Computed values

AuAgIn3Sn (Pmm2) (at 1.5 GPa) was studied in r2SCAN, where its longest distance from Ag to its first shell of neighbours equals 2.857 Å and its change in volume equals -2.200 %.
Within rVV10, ordered Sn0.25Ge0.75Te (P3m1) is found to have a volume of 33.4 Å³ per atom.
HfRu2In (Fm-3m) was studied in PET-OMat-S (machine-learned potential), where its bulk modulus equals 178 GPa.
Within GFN1-xTB (tight binding), Ge5C (P-6m2) is found to have a volume of 20.5 Å³ per atom.